First-principles data

Task: estimate the r²SCAN+rVV10 result for one H2O molecule in organosilicate glass (SiCOH) with 25% of its bridges as Si-CH$_{2}$-Si (Si$_{32}$C$_{16}$O$_{48}$H$_{32}$ model) (most stable site in a single supercell, center 2.35 Å from the nearest unperturbed host atom, shortest guest–host distance d(H–O) = 2.20 Å, static) (remark: the glass is a bond-switching model).
Answer: highest harmonic frequency from the guest-only partial Hessian 3820 1/cm, guest harm. vib. freq. (2nd highest, glass fixed) 3730 1/cm, 3rd largest harmonic wavenumber of the guest species with the host immobilized 1620 1/cm, guest harm. vib. freq. (4th highest, glass fixed) 420 1/cm, guest harm. vib. freq. (5th highest, glass fixed) 330 1/cm and guest harm. vib. freq. (6th highest, glass fixed) 180 1/cm

Task: estimate the r²SCAN+rVV10 result for one Ar atom in vitreous SiO$_{2}$ (saddle point at a single cell's diffusion bottleneck, in an Si9O9 ring, centered 2.18 Å from the closest atom of the guest-free glass, closest contact d(Ar–O) = 2.61 Å) (remark: a learned potential made the glass).
Answer: highest harmonic frequency from the guest-only partial Hessian 270 1/cm and guest harm. vib. freq. (2nd highest, glass fixed) 120 1/cm

Task: estimate the r²SCAN+rVV10 result for one H2 molecule in phosphosilicate glass (PSG) with P:Si = 1:8 (Si$_{32}$P$_{4}$O$_{74}$ model) (saddle point at a single cell's diffusion bottleneck, in an Si6O6 ring, centered 2.15 Å from the closest atom of the guest-free glass, closest contact d(H–O) = 2.25 Å) (remark: the glass is a bond-switching model).
Answer: highest harmonic frequency from the guest-only partial Hessian 4470 1/cm, guest harm. vib. freq. (2nd highest, glass fixed) 750 1/cm, 3rd largest harmonic wavenumber of the guest species with the host immobilized 580 1/cm, guest harm. vib. freq. (4th highest, glass fixed) 550 1/cm and guest harm. vib. freq. (5th highest, glass fixed) 420 1/cm

Task: estimate the r²SCAN+rVV10 result for one NH3 molecule in amorphous hydrogenated carbon (a-C:H) containing 36 at.% hydrogen (C$_{96}$H$_{54}$ model) (solute at rest in its lowest-energy site in one amorphous cell, centred 2.67 Å from the nearest atom of the solute-free host, minimum solute–host separation r(H–H) = 2.36 Å) (remark: the glass is a bond-switching model; for the intact gas, which may also react with the glass).
Answer: highest harmonic frequency from the guest-only partial Hessian 3540 1/cm, guest harm. vib. freq. (2nd highest, glass fixed) 3540 1/cm, 3rd largest harmonic wavenumber of the guest species with the host immobilized 3410 1/cm, guest harm. vib. freq. (4th highest, glass fixed) 1630 1/cm, guest harm. vib. freq. (5th highest, glass fixed) 1630 1/cm and guest harm. vib. freq. (6th highest, glass fixed) 1020 1/cm

Q: What does r²SCAN+rVV10 give for one CO molecule in Si$_{40}$O$_{40}$N$_{18}$C$_{10}$H$_{14}$ model of amorphous SiOCN with 11 at.% hydrogen (at one cell's bottleneck, in a ring of 9 Si, 2 C, 4 N and 3 O atoms, centred 1.94 Å from the nearest atom of the undisturbed glass, closest contact C to H 2.32 Å, at the transition state) (remark: the glass is a bond-switching model; for the intact gas, which may also react with the glass)?
A: The highest harmonic frequency from the guest-only partial Hessian is 2110 1/cm, the guest harm. vib. freq. (2nd highest, glass fixed) is 310 1/cm, the 3rd largest harmonic wavenumber of the guest species with the host immobilized is 280 1/cm, the guest harm. vib. freq. (4th highest, glass fixed) is 190 1/cm and the guest harm. vib. freq. (5th highest, glass fixed) is 140 1/cm.

Task: estimate the r²SCAN+rVV10 result for one CH4 molecule in carbon-doped oxide (SiCOH) with one CH3 per Si (amorphous Si$_{22}$C$_{22}$O$_{33}$H$_{66}$ model) (at the transition state in the bottleneck of one cell, centered 1.67 Å from the nearest atom of the unperturbed glass, shortest contact H···H 2.10 Å) (remark: the glass is a bond-switching model).
Answer: guest harm. vib. freq. (7th highest, glass fixed) 1320 1/cm, guest harm. vib. freq. (8th highest, glass fixed) 1310 1/cm, guest harm. vib. freq. (9th highest, glass fixed) 1310 1/cm, guest harm. vib. freq. (10th highest, glass fixed) 370 1/cm, guest harm. vib. freq. (11th highest, glass fixed) 210 1/cm and guest harm. vib. freq. (12th highest, glass fixed) 200 1/cm

Task: estimate the r²SCAN+rVV10 result for one NH3 molecule in non-crystalline sp² BN (most stable site in a single supercell, center 2.39 Å from the nearest unperturbed host atom, shortest guest–host distance d(N–B) = 1.55 Å, static) (remark: the glass is a bond-switching model; bonds of the glass change; for the intact gas, which may also react with the glass; counted from a lower form of the glass).
Answer: highest harmonic frequency from the guest-only partial Hessian 3450 1/cm, guest harm. vib. freq. (2nd highest, glass fixed) 3330 1/cm, 3rd largest harmonic wavenumber of the guest species with the host immobilized 2310 1/cm, guest harm. vib. freq. (4th highest, glass fixed) 1590 1/cm, guest harm. vib. freq. (5th highest, glass fixed) 1560 1/cm and guest harm. vib. freq. (6th highest, glass fixed) 1460 1/cm

Task: estimate the r²SCAN+rVV10 result for one CH4 molecule in a-SiCN:H (21 at.% H, Si$_{46}$N$_{32}$C$_{26}$H$_{28}$) (solute at rest in its lowest-energy site in one amorphous cell, centred 2.46 Å from the nearest atom of the solute-free host, minimum solute–host separation r(H–H) = 2.21 Å) (remark: the glass is a bond-switching model; for the intact gas, which may also react with the glass).
Answer: highest harmonic frequency from the guest-only partial Hessian 3130 1/cm, guest harm. vib. freq. (2nd highest, glass fixed) 3120 1/cm, 3rd largest harmonic wavenumber of the guest species with the host immobilized 3100 1/cm, guest harm. vib. freq. (4th highest, glass fixed) 2980 1/cm, guest harm. vib. freq. (5th highest, glass fixed) 1550 1/cm and guest harm. vib. freq. (6th highest, glass fixed) 1540 1/cm

Q: What does r²SCAN+rVV10 give for one N2 molecule in a-SiC:H with 42 at.% H (modeled as Si$_{40}$C$_{44}$H$_{60}$) (most stable site in a single supercell, center 2.08 Å from the nearest unperturbed host atom, shortest guest–host distance d(N–H) = 2.01 Å, static) (remark: the glass is a bond-switching model)?
A: The highest harmonic frequency from the guest-only partial Hessian is 2460 1/cm, the guest harm. vib. freq. (2nd highest, glass fixed) is 270 1/cm, the 3rd largest harmonic wavenumber of the guest species with the host immobilized is 230 1/cm, the guest harm. vib. freq. (4th highest, glass fixed) is 170 1/cm, the guest harm. vib. freq. (5th highest, glass fixed) is 120 1/cm and the guest harm. vib. freq. (6th highest, glass fixed) is 90 1/cm.

Q: What does r²SCAN+rVV10 give for one Ne atom in vitreous Al$_{2}$O$_{3}$ (most stable site in a single supercell, center 2.49 Å from the nearest unperturbed host atom, shortest guest–host distance d(Ne–Al) = 2.62 Å, static) (remark: a learned potential made the glass)?
A: The highest harmonic frequency from the guest-only partial Hessian is 170 1/cm, the guest harm. vib. freq. (2nd highest, glass fixed) is 160 1/cm and the 3rd largest harmonic wavenumber of the guest species with the host immobilized is 120 1/cm.

Task: estimate the r²SCAN+rVV10 result for one Kr atom in a-SiN:H with 20 at.% H (Si$_{44}$N$_{62}$H$_{26}$ model) (most stable site in a single supercell, center 0.73 Å from the nearest unperturbed host atom, shortest guest–host distance d(Kr–H) = 2.29 Å, static) (remark: the glass is a bond-switching model).
Answer: highest harmonic frequency from the guest-only partial Hessian 140 1/cm, guest harm. vib. freq. (2nd highest, glass fixed) 80 1/cm and 3rd largest harmonic wavenumber of the guest species with the host immobilized 50 1/cm

Task: estimate the r²SCAN+rVV10 result for one CH4 molecule in Si$_{28}$B$_{24}$N$_{54}$C$_{8}$H$_{10}$ model of amorphous SiBCN with 8 at.% hydrogen (in the transition state at the diffusion bottleneck of one model cell, within a ring of 7 silicon, 2 boron and 9 nitrogen atoms, centred 1.58 Å from the nearest atom of the undistorted glass, with a closest contact of 1.57 Å between H and H) (remark: the glass is a bond-switching model; for the intact gas, which may also react with the glass).
Answer: guest harm. vib. freq. (7th highest, glass fixed) 1350 1/cm, guest harm. vib. freq. (8th highest, glass fixed) 1320 1/cm, guest harm. vib. freq. (9th highest, glass fixed) 1290 1/cm, guest harm. vib. freq. (10th highest, glass fixed) 570 1/cm, guest harm. vib. freq. (11th highest, glass fixed) 430 1/cm and guest harm. vib. freq. (12th highest, glass fixed) 350 1/cm

Task: estimate the r²SCAN+rVV10 result for one HF molecule in vitreous Si$_{4}$O$_{5}$N$_{2}$ (bottleneck in one glass cell, saddle-point geometry, ring composition 6 Si + 1 N + 5 O, center-to-nearest-atom distance 2.11 Å in the unperturbed host, shortest contact r(H···O) = 1.55 Å) (remark: a learned potential made the glass; for the intact gas, which may also react with the glass).
Answer: highest harmonic frequency from the guest-only partial Hessian 3320 1/cm, guest harm. vib. freq. (2nd highest, glass fixed) 960 1/cm, 3rd largest harmonic wavenumber of the guest species with the host immobilized 640 1/cm, guest harm. vib. freq. (4th highest, glass fixed) 330 1/cm and guest harm. vib. freq. (5th highest, glass fixed) 280 1/cm

Task: estimate the r²SCAN+rVV10 result for one CH4 molecule in low-k organosilicate glass (SiCOH) with a 2:3 CH3:Si ratio (Si$_{27}$C$_{18}$O$_{45}$H$_{54}$ supercell) (solute at rest in its lowest-energy site in one amorphous cell, centred 2.68 Å from the nearest atom of the solute-free host, minimum solute–host separation r(H–H) = 2.36 Å) (remark: the glass is a bond-switching model).
Answer: guest harm. vib. freq. (13th highest, glass fixed) 120 1/cm and guest harm. vib. freq. (14th highest, glass fixed) 100 1/cm

Task: estimate the r²SCAN+rVV10 result for one He atom in H-free amorphous silicon oxycarbide with 9 at.% C (Si$_{42}$C$_{10}$O$_{64}$ model) (most stable site in a single supercell, center 2.94 Å from the nearest unperturbed host atom, shortest guest–host distance d(He–O) = 2.94 Å, static) (remark: the glass is a bond-switching model).
Answer: highest harmonic frequency from the guest-only partial Hessian 130 1/cm, guest harm. vib. freq. (2nd highest, glass fixed) 100 1/cm and 3rd largest harmonic wavenumber of the guest species with the host immobilized 60 1/cm

Q: What does r²SCAN+rVV10 give for one H2O molecule in BPSG (Si$_{28}$B$_{6}$P$_{4}$O$_{75}$ model, Si:B:P = 14:3:2) (most stable site in a single supercell, center 2.32 Å from the nearest unperturbed host atom, shortest guest–host distance d(H–O) = 1.54 Å, static) (remark: the glass is a bond-switching model)?
A: The guest harm. vib. freq. (7th highest, glass fixed) is 470 1/cm, the guest harm. vib. freq. (8th highest, glass fixed) is 370 1/cm and the guest harm. vib. freq. (9th highest, glass fixed) is 210 1/cm.

Q: What does r²SCAN+rVV10 give for one N2 molecule in amorphous SiO2 with one OH group to six Si (modelled as Si36O75H6) (at one cell's lowest site, centred 3.01 Å from the nearest atom of the undisturbed glass, closest contact N to O 3.02 Å, at rest) (remark: the glass is a bond-switching model)?
A: The highest harmonic frequency from the guest-only partial Hessian is 2500 1/cm, the guest harm. vib. freq. (2nd highest, glass fixed) is 130 1/cm, the 3rd largest harmonic wavenumber of the guest species with the host immobilized is 110 1/cm, the guest harm. vib. freq. (4th highest, glass fixed) is 80 1/cm, the guest harm. vib. freq. (5th highest, glass fixed) is 70 1/cm and the guest harm. vib. freq. (6th highest, glass fixed) is 60 1/cm.

Q: What does r²SCAN+rVV10 give for one H2O molecule in vitreous Al$_{2}$SiO$_{5}$ (bottleneck in one glass cell, saddle-point geometry, ring composition 4 Al + 2 Si + 6 O, center-to-nearest-atom distance 1.54 Å in the unperturbed host, shortest contact r(H···O) = 1.48 Å) (remark: a learned potential made the glass; bonds of the glass change; for the intact gas, which may also react with the glass; a lower path may be missing)?
A: The guest harm. vib. freq. (7th highest, glass fixed) is 530 1/cm and the guest harm. vib. freq. (8th highest, glass fixed) is 380 1/cm.

Q: What does r²SCAN+rVV10 give for one NH3 molecule in hydrogenated amorphous silicon, with 10% H (modelled as H12Si108) (at one cell's lowest site, centred 2.37 Å from the nearest atom of the undisturbed glass, closest contact N to Si 2.13 Å, at rest) (remark: a learned potential made the glass)?
A: The highest harmonic frequency from the guest-only partial Hessian is 3430 1/cm, the guest harm. vib. freq. (2nd highest, glass fixed) is 3400 1/cm, the 3rd largest harmonic wavenumber of the guest species with the host immobilized is 3280 1/cm, the guest harm. vib. freq. (4th highest, glass fixed) is 1580 1/cm, the guest harm. vib. freq. (5th highest, glass fixed) is 1580 1/cm and the guest harm. vib. freq. (6th highest, glass fixed) is 1210 1/cm.

Q: What does r²SCAN+rVV10 give for one Cl2 molecule in amorphous fluorinated silicon oxide (SiOF) with 7 at.% fluorine (simulation cell Si$_{36}$F$_{8}$O$_{68}$) (TS, bottleneck of a single cell, ring of 12 Si + 12 O, center 2.47 Å from nearest unperturbed host atom, min. contact Cl–F 2.77 Å) (remark: the glass is a bond-switching model)?
A: The highest harmonic frequency from the guest-only partial Hessian is 570 1/cm, the guest harm. vib. freq. (2nd highest, glass fixed) is 190 1/cm, the 3rd largest harmonic wavenumber of the guest species with the host immobilized is 140 1/cm, the guest harm. vib. freq. (4th highest, glass fixed) is 110 1/cm and the guest harm. vib. freq. (5th highest, glass fixed) is 90 1/cm.

Q: What does r²SCAN+rVV10 give for one Ar atom in amorphous ZrO2 (at one cell's bottleneck, in a ring of 5 Zr and 5 O atoms, centred 1.75 Å from the nearest atom of the undisturbed glass, closest contact Ar to O 2.45 Å, at the transition state) (remark: a learned potential made the glass; bonds of the glass change; a lower path may be missing)?
A: The highest harmonic frequency from the guest-only partial Hessian is 320 1/cm and the guest harm. vib. freq. (2nd highest, glass fixed) is 310 1/cm.

Task: estimate the r²SCAN+rVV10 result for one N2 molecule in vitreous HfSiO$_{4}$ (most stable site in a single supercell, center 2.97 Å from the nearest unperturbed host atom, shortest guest–host distance d(N–Hf) = 2.65 Å, static) (remark: a learned potential made the glass).
Answer: highest harmonic frequency from the guest-only partial Hessian 2500 1/cm, guest harm. vib. freq. (2nd highest, glass fixed) 230 1/cm, 3rd largest harmonic wavenumber of the guest species with the host immobilized 190 1/cm, guest harm. vib. freq. (4th highest, glass fixed) 120 1/cm, guest harm. vib. freq. (5th highest, glass fixed) 70 1/cm and guest harm. vib. freq. (6th highest, glass fixed) 60 1/cm

Q: What does r²SCAN+rVV10 give for one Ne atom in vitreous HfO$_{2}$ (saddle point at a single cell's diffusion bottleneck, in an Hf5O5 ring, centered 0.82 Å from the closest atom of the guest-free glass, closest contact d(Ne–O) = 2.18 Å) (remark: a learned potential made the glass; bonds of the glass change)?
A: The highest harmonic frequency from the guest-only partial Hessian is 470 1/cm and the guest harm. vib. freq. (2nd highest, glass fixed) is 160 1/cm.

Task: estimate the r²SCAN+rVV10 result for one H2 molecule in amorphous Nb2O5 (at one cell's bottleneck, in a ring of 6 Nb and 6 O atoms, centred 1.95 Å from the nearest atom of the undisturbed glass, closest contact H to O 1.93 Å, at the transition state) (remark: a learned potential made the glass).
Answer: highest harmonic frequency from the guest-only partial Hessian 4260 1/cm, guest harm. vib. freq. (2nd highest, glass fixed) 800 1/cm, 3rd largest harmonic wavenumber of the guest species with the host immobilized 720 1/cm, guest harm. vib. freq. (4th highest, glass fixed) 560 1/cm and guest harm. vib. freq. (5th highest, glass fixed) 430 1/cm

Task: estimate the r²SCAN+rVV10 result for one He atom in vitreous Ta$_{2}$O$_{5}$ (most stable site in a single supercell, center 3.16 Å from the nearest unperturbed host atom, shortest guest–host distance d(He–O) = 3.16 Å, static) (remark: a learned potential made the glass).
Answer: highest harmonic frequency from the guest-only partial Hessian 80 1/cm

Task: estimate the r²SCAN+rVV10 result for one H2 molecule in vitreous Si$_{2}$N$_{2}$O (most stable site in a single supercell, center 2.46 Å from the nearest unperturbed host atom, shortest guest–host distance d(H–O) = 2.21 Å, static) (remark: a learned potential made the glass).
Answer: highest harmonic frequency from the guest-only partial Hessian 4330 1/cm, guest harm. vib. freq. (2nd highest, glass fixed) 580 1/cm, 3rd largest harmonic wavenumber of the guest species with the host immobilized 520 1/cm, guest harm. vib. freq. (4th highest, glass fixed) 450 1/cm, guest harm. vib. freq. (5th highest, glass fixed) 340 1/cm and guest harm. vib. freq. (6th highest, glass fixed) 200 1/cm

Task: estimate the r²SCAN+rVV10 result for one Kr atom in vitreous AlN (most stable site in a single supercell, center 1.98 Å from the nearest unperturbed host atom, shortest guest–host distance d(Kr–N) = 2.63 Å, static) (remark: a learned potential made the glass; bonds of the glass change).
Answer: highest harmonic frequency from the guest-only partial Hessian 210 1/cm, guest harm. vib. freq. (2nd highest, glass fixed) 170 1/cm and 3rd largest harmonic wavenumber of the guest species with the host immobilized 130 1/cm

Task: estimate the r²SCAN+rVV10 result for one H2 molecule in amorphous GeS2 (at one cell's bottleneck, in a ring of 9 Ge and 8 S atoms, centred 2.37 Å from the nearest atom of the undisturbed glass, closest contact H to S 2.49 Å, at the transition state) (remark: a learned potential made the glass; the top is approximate, as no saddle converged).
Answer: highest harmonic frequency from the guest-only partial Hessian 4330 1/cm, guest harm. vib. freq. (2nd highest, glass fixed) 570 1/cm, 3rd largest harmonic wavenumber of the guest species with the host immobilized 280 1/cm, guest harm. vib. freq. (4th highest, glass fixed) 270 1/cm and guest harm. vib. freq. (5th highest, glass fixed) 220 1/cm